{"compound": "Ba2ZrSnO6 (barium zirconium tin oxide)", "space_group": "No. 225", "method": "r²SCAN", "electronic contribution to the dielectric constant from r2SCAN": 4.26}
{"compound": "GeN2Zn", "space_group": "No. 26", "method": "r²SCAN", "electronic contribution to the dielectric constant from r2SCAN": 5.55}
{"compound": "Na4BiAlO6 (sodium bismuth aluminum oxide)", "space_group": "No. 5", "method": "r²SCAN", "electronic contribution to the dielectric constant from r2SCAN": 3.49}
{"compound": "petedunnite (CaO6Si2Zn)", "method": "r²SCAN", "electronic contribution to the dielectric constant from r2SCAN": 3.06}
{"compound": "CsCuCdSe2", "space_group": "I-4m2", "method": "r²SCAN", "electronic contribution to the dielectric constant from r2SCAN": 5.63}
{"compound": "Mg3OsH6", "space_group": "Amm2", "method": "r²SCAN", "electronic contribution to the dielectric constant from r2SCAN": 5.06}
{"compound": "MgHfN2 (magnesium hafnium nitride)", "space_group": "No. 166", "method": "r²SCAN", "electronic contribution to the dielectric constant from r2SCAN": 7.16}
{"compound": "ClNaO3", "space_group": "No. 198", "method": "r²SCAN", "electronic contribution to the dielectric constant from r2SCAN": 2.32, "measured": "electronic permittivity = 2.26 (square of refractive index, labelled sodium D line)"}